[r²SCAN+rVV10] rutile-structured TiO₂ with Ti-site co-substitution of 2 Sc and 1 W per 8-f.u. supercell, stress-free orthorhombic cell (Imm2), most stable ordering examined, axes of the rutile prototype with a ≤ b (remark: not checked against measurements; the cell is polar, so this may be a frozen ferroelectric's response; undoped rutile TiO2 comes out much too soft; includes local shifts around the defects): ionic contribution to the polarization based on formal charges = 3.7 μC/cm²
[transition-state theory on CCSD(T)//PBE0-D3(BJ) with Lindemann falloff] gas-phase reaction Al(CH3CH(CH2)CH3)2(Me-amd) → Al(CH3NC(CH2)NCH3)(CH3CH(CH2)CH3) + CH3CH(CH3)CH3, Me-amd: N,N'-dimethylacetamidinate (remark: the same calculation in ωB97M-V missed its lab check on main-group rates): log10 of the first-order rate constant in s⁻¹ at 300 °C under 100 Pa of N₂ = -11.6
[r²SCAN+rVV10] Gd–Ce co-doped polar o-phase HfO₂ (Pca2_1) with Gd on 6.25% and Ce on 3.12% of cation sites, compensated by vacancies on 1.56% of O sites, σ = 0, single SQS configuration, Hf₂₉Gd₂CeO₆₃: εr^S (static, mean) = 21.9, εa at fixed strain (static, long axis) = 19.4, clamped static relative permittivity along b = 23.1, εcc(0) at fixed strain, c being the polar axis = 23.1
[r²SCAN] HfAl (Cmcm), substitutional Hf on the Al sublattice paired with a single Al vacancy (remark: not checked against measurements; uses lower magnetic states in which it wasn't relaxed): binding energy Eb (energy released on pairing) for Al vacancy and Hf on Al's site = 0.23 eV
[HSE] 4H-SiC, Oᵢ diffusion, path: the lowest for long-range travel within one plane, charge 0 (remark: a rival form or path lies close; not checked against measurements): volume of migration, defined as +∂Em/∂p = 0.3 Å^3, slope of migration energy vs. tensile biaxial strain in the (001) plane = -306 meV/%, smallest signed change in migration barrier per unit tensile strain over all orientations, uniaxial stress along [100] = -147 meV/%, (∂Em/∂ε)_max over orientations, uniaxial stress along [100], tension positive = -109 meV/%
[HISS] interstitial oxygen in amorphous indium gallium zinc oxide (In:Ga:Zn = 2:1:2), mean over sites, Fermi level at the conduction band minimum, against ½O₂ (remark: a learned potential made the glass; not checked against measurements, and a related check on crystals missed): formation energy in charge state 0 = 0.79 eV, formation energy in charge state -2 = -1.48 eV
[B2GP-PLYP-D3(BJ)//ωB97X-D3(BJ)] gas-phase dissociative ionization e⁻ + Ru(dmbd)(CO) → Ru(CO)⁺ + dmbd + 2 e⁻, dmbd: 2,3-dimethylbutadiene (remark: not checked against measurements): minimum energy thermochemically required for the reaction at 0 K = 10.65 eV
[B2GP-PLYP-D3(BJ)//ωB97X-D3(BJ)] gas-phase dissociation Ru(MeCp) → Ru + MeCp (remark: not checked against measurements; an atom's spin-orbit lowering may be too small): BDE at 0 K = 3.41 eV